compound & symmetry & case & theory & remark & result \\
\hline
YIrBi & P31m & neutral Bi vacancy, 27-atom cell & HSE & - & density of states within about 0.4 eV of the Fermi energy 0.351 states/eV per atom \\
CrTi2ZrN4 & P4/mmm & Sn dopant on a Zr site (Sn_Zr), site fraction 1/4 & GGA-PBEsol & - & density of states within about 0.4 eV of the Fermi energy 0.408 states/eV per atom; spin polarisation near the Fermi level 3.08 %; largest atomic spin magnetic moment 2.240 μ_B \\
Sn5Ge3Si4 & Pm & - & r²SCAN+rVV10+SOC & - & density of states within about 0.4 eV of the Fermi energy 0.082 states/eV per atom \\
CuPSe & Pnma & Zn dopant on a Cu site (Zn_Cu), site fraction 1/8 & r²SCAN & - & density of states within about 0.4 eV of the Fermi energy 0.187 states/eV per atom \\
HfZr6N7 & C2/m & neutral vacant N site (Va_N) (site 2 of 4), calculated in a cell of 28 atoms & r²SCAN+D3(BJ)-ATM+SOC & - & density of states within about 0.4 eV of the Fermi energy 0.323 states/eV per atom \\
Zr2O & P-3m1 & N dopant on an O site (N_O), site fraction 1/9 & LDA & - & density of states within about 0.4 eV of the Fermi energy 0.453 states/eV per atom \\
Pt5Al3 & Pbam & - & AM05 & - & density of states within about 0.4 eV of the Fermi energy 0.293 states/eV per atom \\
InGaSb2 & R3m & - & HSE & - & density of states within about 0.4 eV of the Fermi energy 0.031 states/eV per atom \\
Ba2LaRuS6 & Fm-3m & - & HSE & not the ground state & density of states within about 0.4 eV of the Fermi energy 0.253 states/eV per atom; spin polarisation near the Fermi level -79.97 %; largest atomic spin magnetic moment 1.803 μ_B \\
In5NAs3Sb & R3m & - & PBEsol+D3(BJ) & - & density of states within about 0.4 eV of the Fermi energy 0.106 states/eV per atom \\
AgSnBi & F-43m & - & LAK & - & density of states within about 0.4 eV of the Fermi energy 0.401 states/eV per atom \\
FeNi7 & I4/mmm & neutral interstitial H (H_i), calculated in a cell of 32 atoms & GGA-PBEsol & - & density of states within about 0.4 eV of the Fermi energy 1.117 states/eV per atom; M_tot per cell 27.77 μ_B; largest atomic spin magnetic moment 2.795 μ_B \\
LaPt4Ni & P6/mmm & - & GGA-PBEsol & - & density of states within about 0.4 eV of the Fermi energy 0.768 states/eV per atom; G_Hill 83.44 GPa; Hill-averaged Young's modulus 219.5 GPa; C11 303.7 GPa; C12 146.9 GPa; C13 135.7 GPa \\
Y2LuNi3In3 & Amm2 & - & r²SCAN & - & density of states within about 0.4 eV of the Fermi energy 0.658 states/eV per atom; excess enthalpy over a mechanical mixture of P-62m YNiIn and P-62m LuNiIn 1.560 meV per atom \\
RuCu8Al3 & P3m1 & Au substituting for Cu (site 1 of 8), 12.5% Au & r²SCAN & - & density of states within about 0.4 eV of the Fermi energy 0.380 states/eV per atom \\
Cu3SbSe4 & I-42m & Na dopant on a Sb site (Na_Sb), site fraction 1/4 & GGA-PBEsol & - & density of states within about 0.4 eV of the Fermi energy 0.528 states/eV per atom \\
RuNi2Pt2Pd & I-4m2 & - & N12 & - & density of states within about 0.4 eV of the Fermi energy 1.535 states/eV per atom; largest atomic spin magnetic moment 0.000 μ_B \\
HfZr5AlAs2 & Amm2 & - & HISS & - & density of states within about 0.4 eV of the Fermi energy 0.259 states/eV per atom; excess enthalpy over a mechanical mixture of P-62m Zr6AlAs2 and P-62m Hf6AlAs2 14.86 meV per atom \\
HfGe & Fm-3m & Si dopant on a Ge site (Si_Ge), site fraction 1/16 & r²SCAN & - & density of states within about 0.4 eV of the Fermi energy 0.222 states/eV per atom \\
La2Pt4Zn3Al & P-4m2 & neutral La-on-Pt antisite (site 2 of 3), 30-atom cell & GGA-PBEsol & - & density of states within about 0.4 eV of the Fermi energy 0.621 states/eV per atom \\
TaRuCu & I4mm & - & GGA-PBEsol & - & density of states within about 0.4 eV of the Fermi energy 0.594 states/eV per atom \\
NpIr2Si2 & P4/nmm & - & GGA-PBEsol & not the ground state & density of states within about 0.4 eV of the Fermi energy 1.616 states/eV per atom; spin polarisation near the Fermi level 67.31 %; largest atomic spin magnetic moment 3.311 μ_B \\
Ag4Sn3Se8 & R-3m & - & r²SCAN & - & density of states within about 0.4 eV of the Fermi energy 0.245 states/eV per atom \\
Sc3SnN2 & P6_3/mmc & O dopant on a N site (O_N), site fraction 1/12 & GGA-PBEsol & - & density of states within about 0.4 eV of the Fermi energy 0.268 states/eV per atom \\